Calculated properties

According to GGA-PBEsol, MgZrIrIn (F-43m) (remark: without LO-TO splitting) has a highest Γ-point phonon frequency of 295 cm^-1.
According to r2SCAN+D3(BJ), C8H8O2Te2 (P-1) has a formation energy per atom of -0.11 eV/atom.
At the r²SCAN level, Y5O7 (C2/m) (+3% uniaxial strain along [010]) shows a maximum distance from Y to its first-shell neighbors of 2.556 Å and an average transverse strain of -0.659 %.
At the MACE-MPA-0 (machine-learned potential) level, TiAgCoCu (Pmmm) (remark: doubtful: it relaxed to a cell whose proportions differ from the given one's by over 8%) shows a polycrystalline shear modulus in the Voigt-Reuss-Hill approximation of 39.81 GPa, an E_VRH of 108.4 GPa, a Poisson's ratio (Hill) of 0.361, an isotropic aggregate V_P of 4.715 km s⁻¹, a transverse elastic wave velocity in the polycrystal of 2.198 km s⁻¹ and a Debye temperature (elastic) of 305.6 K.
At the PBEsol+SOC level, Fe2Co (P-3m1) (+1.2% biaxial strain in the (0001) plane) shows an electronic DOS in a window of about ±0.2 eV centered on the Fermi energy of 0.705 states/eV per atom, a largest local spin magnetic moment μ_spin of 2.520 μ_B and a largest single-atom μ_orb (magnitude) of 0.084 μ_B.
At the LDA level, Sc2InN (R-3m) shows an electronic DOS in a window of about ±0.2 eV centered on the Fermi energy of 0.541 states/eV per atom and a Fermi velocity averaged over the Fermi surface of 4.311 10⁵ m/s.
According to GAM, ordered In0.25Sc0.75N (Imm2) has a computed minimum direct band gap of 1.657 eV.
According to r²SCAN, La3In3ZrTe8 (R-3m) (with the lattice vectors of Y3In3ZrTe8) has a C33 of 53.05 GPa, a C44 of 28.95 GPa, a Poisson's ratio (Hill) of 0.212, an isotropic aggregate V_P of 3.152 km s⁻¹, a transverse elastic wave velocity in the polycrystal of 1.905 km s⁻¹ and a Debye temperature (elastic) of 191.8 K.
At the CHGNet 0.3.0+D3(BJ) (machine-learned potential) level, C4H11NO2 (P21/c) (at p = 1.5 GPa) shows a lowest optical phonon frequency at Γ (imaginary shown as negative) of 65.93 cm^-1.
According to SevenNet-l3i5 (machine-learned potential), Zn7CuO8 (P4/mmm) ((110) biaxial strain, ε = +1%) has an average volume per atom of 10.2 A^3/atom.
According to BEEF-vdW, RhCo2 (Fd-3m) has an average volume per atom of 12.4 A^3/atom.
At the MACE-MPA-0 (machine-learned potential) level, RuPtAgAl (F-43m) (remark: without LO-TO splitting) shows a highest Γ-point phonon frequency of 208 cm^-1.